Within r²SCAN, manganese on Al sites in the IrAl(110) / Ta-terminated WC-type TaN(0001) coincidence interface (solute replacing the most compressed Al atom, one per 1.14 nm², 9:16 surface-cell coincidence, 5.9° rotation, strain on TaN -0.4% and -4.2%) (remark: not checked against measurements; an idealized interface, with no sites tried inside the TaN) is found to have a segregation energy relative to a substitutional site in bulk IrAl (negative = favorable segregation) of 0.33 eV.